* Sb8Se3S9 (space group Pm): r2SCAN hole effective mass (harmonic mean over directions) 0.848 mₑ
* CaCdNi5Zn5 (space group P3m1): RPBE volume 15.2 A^3/atom
* Co3Ge2SiTi3 (space group P3), antimony atom occupying a germanium lattice site (Sb_Ge) (next to 3 Co and 6 Ti), 1/6 substitution: PBEsol DOS within ~0.4 eV of EF 0.768 states/eV per atom
* Br4F2Mg3(100) surface (space group I4/mmm), 3.9-Å-thick slab: WC IP 6.63 eV
* Al2AuCoTl2(11-20) surface (space group R-3m), 8.4-Å-thick slab: PBE surface formation energy 0.82 J/m^2
* Mg3Bi (space group Pm-3m), Cd substituting for Bi, 12.5% Cd: PBEsol DOS within ~0.4 eV of EF 0.386 states/eV per atom
* Hf2S(10-10) surface (space group P6_3/mmc), 5.9-Å-thick slab: PBE electron work function 3.96 eV
* B2CoFe(100) surface (space group Pmn2_1), 6.0-Å-thick slab: PBE magnetic moment per atom 0.32 Bohr magnetons per atom
* Al5Cu3Ir (space group Imm2): PET-OMat-S (machine-learned potential) formation energy from the elements -0.24 eV atom⁻¹
* O8Ti3Zr (space group I-42m): PBE theoretical density 4.755 g cm⁻³, mean NN distance 1.903 angstrom, unit-cell edge length a 4.882 angstrom, c-axis lattice parameter 10.63 angstrom, avg. distance from Zr to its 4 NNs 2.075 angstrom, avg. distance from Ti to its 4 NNs 1.898 angstrom
* CdZnSe2 (space group R3m), (11-20) surface, 8.3 Å film: PET-OMat-S (machine-learned potential) surface formation energy 0.24 J/m^2
* InPbTa6 (space group Pm-3): PBE (remark: doubtful) DOS within ~0.4 eV of EF 1.094 states/eV per atom
* CaGe2O6Sn3 (space group Cm): MACE-MPA-0 (machine-learned potential) Γ-point frequency of the computational cell's topmost phonon branch 483.0 cm-1
* beta-BFe(001) surface, 8.0-Å-thick slab: PBE surface formation energy 2.74 J/m^2
* cubic AlP: LDA VRH Poisson's ratio 0.272, polycrystalline longitudinal sound velocity 7.934 km s⁻¹, transverse acoustic velocity vT in polycrystalline form 4.443 km s⁻¹, elastic Debye temperature θD 540.7 K [lab value: Debye temperature = 687 K (300 K)]
* Al4As4GaSb (space group R3m): PBEsol volume 23.9 A^3/atom